Computed values

- InF, sheet: vdW-DF-cx CBM effective mass 0.46 m0
- H12CrN4Cl2I (space group C2/m): LAK CBM effective mass 1.78 m0
- Pb2ZrTiO6 (space group P4/mmm): GGA-PBEsol (remark: doubtful) CBM effective mass 0.74 m0
- Sb2S3, sheet: LDA CBM effective mass 0.20 m0
- CdSnBr6, sheet, using the ZnSnBr6 cell parameters: GGA-PBE (remark: doubtful) CBM effective mass 1.30 m0
- ordered Ge1.5Sn1.5N4 (space group P-6): GGA-PBEsol CBM effective mass 0.16 m0
- Sr2ZrO4 (space group Pbam), +1% biaxial strain in the (010) plane, other dimensions held: GGA-PBE CBM effective mass 0.71 m0
- Ge2SiN4 (space group Cc), +1.12% shear strain between [010] and [001]: optB88-vdW CBM effective mass 0.31 m0
- PbSrSn2O6 (space group Fm-3m): r²SCAN CBM effective mass 0.25 m0
- RbZn2BO3F2 (space group R32): r²SCAN CBM effective mass 0.53 m0
- PbAl2TiO6 (space group R32), at 6 gigapascals: GGA-PBE (remark: doubtful) CBM effective mass 2.35 m0
- Ba3Ti2SnO9 (space group Cmmm): r²SCAN CBM effective mass 2.33 m0
- CdInAlO4 (space group R3m), (0001) in-plane biaxial strain of +1.5%, no out-of-plane cell relaxation: LAK CBM effective mass 0.26 m0
- NaCl-type CaSe: PW91 CBM effective mass 0.41 m0
- SnSi2C3 (space group Cm), +0.75% biaxial strain in the (001) plane: GGA-PBE CBM effective mass 0.32 m0
- MgZnO2 (space group R-3m), +2.4% uniaxial strain along [0001], other dimensions held: PBE+D3 CBM effective mass 0.25 m0
- ordered In0.4Ga0.6P (space group R3m): optB88-vdW CBM effective mass 0.08 m0
- ordered Si0.5Ge0.5 (space group Imm2), biaxial ε_∥ = -0.5%, (010) plane: r²SCAN CBM effective mass 0.26 m0
- ordered Ge1.5Si1.5N4 (space group C2), biaxial ε_∥ = +2.4%, (010) plane: PBE+D3(BJ) CBM effective mass 0.34 m0
- orthorhombic CaBr2, uniaxially strained by +1% along [010]: GGA-PBEsol CBM effective mass 0.77 m0
- SnSe, sheet, biaxial in-plane strain ε = -1%: GGA-PBE (remark: doubtful) CBM effective mass 0.11 m0
- 2H-Si, uniaxially strained by +0.8% along [0001]: LDA CBM effective mass 0.27 m0; vs measured: unstrained Si (phase not stated): electron mass = 0.19 m_e (smallest effective mass)
- LaY3O6 (space group R3), +2.4% biaxial strain in the (0001) plane: GGA-PBE CBM effective mass 0.56 m0
- In7P6As (space group Cm): GGA-PBEsol CBM effective mass 0.03 m0